Simulation summary

F-adsorbed InP(110) (θ = 20.4 F/nm², initially adsorbate-free surface), reaction F(g) → F(surface), A = 1.47 nm² per surface cell by rev-vdW-DF2//r2SCAN+rVV10 (remark: r2SCAN+rVV10 missed its lab check on metals; a rebuilt layer, which a real surface needn't reach) → mean energy of reaction for building up this coverage from zero -4.44 eV
Bi2 cluster adsorbed on Si(111) with 1 ML H (H to top Si atom ratio of 1:1), lowest-energy geometry found, no chemical reaction with the support by HSE06+D3(BJ)//r2SCAN+rVV10 (remark: the same calculation in r2SCAN+rVV10 missed its lab check) → per-atom atomisation energy of the adsorbed cluster into gas-phase atoms, leaving the clean slab 1.41 eV